Crystal, System, Method, Remark, Result
"F⁻ formation from gaseous ZnF2 by electron-induced ion-pair dissociation, leaving ZnF⁺", -, CCSD(T)//ωB97X-D3(BJ), not checked against measurements, thermodynamic energy threshold E_thr at 0 K 11.24 eV
aqueous speciation reaction [Si(OH)4] + C9H7NO = [Si(C9H6NO)(OH)3] + H2O, "ligand, in any protonation state: 8-hydroxyquinolinate", ωB97M-V/SMD//B3LYP-D4 with no outer waters, "not checked against measurements, and ωB97M-V/SMD's mean absolute error on binding constants is 8.1 log units", log K at 25 °C -3.4; ΔG°_rxn(25 °C) 19.2 kJ/mol
initially unpassivated NiAl(110) with oxygen adsorbed to an areal density of 13.0 atoms/nm², "removal of one surface atom as NiO(g), cell area 0.92 nm²", RPBE//r2SCAN+rVV10, "not checked against measurements; a rebuilt layer, which a real surface needn't reach; an upper bound; r2SCAN+rVV10's magnetism here may be an artefact", "E_removal (easiest site found, any ligands from the surface) 5.87 eV"
Si_Al at the Al3Sc(111)/α-quartz SiO2(0001) coincidence interface with O-terminated SiO2, "most stable solute position, Γ = 1/0.87 atoms/nm², 3:4 interface supercell, twisted by 30°, SiO2 lattice strained 1.7% and 1.7%", DFT-r2SCAN, "an idealized interface, with no sites tried inside the SiO2; the partner has distorted; a lower structure may exist", nearest Al neighbor distance of the Si solute 2.41 angstrom; nearest Sc neighbor distance of the Si solute 2.56 angstrom; nearest O neighbor distance of the Si solute 3.08 angstrom; net Bader charge of the Si solute -2.38 e; Voronoi volume of the Si solute 17.3 Å3
reaction Sn(SiH3)2(g) → Sn(SiH3)(g) + SiH3(g), -, CCSD(T)//ωB97X-D3(BJ), not checked against measurements, bond dissociation energy (BDE) at 0 K 2.19 eV
the reaction Ir(EtCp)(cod)* → Ir(cod)* + (EtCp)* on Ir(111) precovered with 3.7 NH per nm², "1.61 nm² cell, cod: 1,5-cyclooctadiene", rev-vdW-DF2, this method missed its lab check on clean surfaces' barriers; the search may have missed a lower arrangement of the layer; the saddle is mainly another motion than the bond's breaking, energy barrier for the surface reaction from the adsorbed initial state 1.42 eV
N-Si2 dangling bond near the polar GaN/Si3N4 interfaces, "1.8 Å into the amorphous Si3N4 from interface 2, the N face, (000-1), of GaN against Si3N4, total charge 0, reaction: among the atoms of N• + H2, a step that breaks N-H and N-H and forms N-H", RPBE, "one path at one site in one model; a more direct path may be much lower; more than one step, with one saddle converged; not checked against measurements", apparent activation energy relative to the separated neutral dangling bond and gas-phase H2 0.44 eV
tetragonal (P42/nmc) HfO2 with Co on 3.12% of the cation sites and compensating vacancies on 1.56% of the O sites, "stress-free, one quasi-random Hf31CoO63 cell", r2SCAN+rVV10, "not checked against measurements; the cell is held, and may deform if free", orientationally averaged ε∞ 4.74